Simulation summary

Compound	Symmetry	Case	Theory	Approximate percentage of the projected density of states at E_F on Ta atoms [%]	Approximate percentage of the projected density of states at E_F on Si atoms [%]
Ta	Im-3m	randomly placed Si atoms on Ta sites, 12.0 per 100 lattice sites	r2SCAN on PBEsol geometries	100	0.0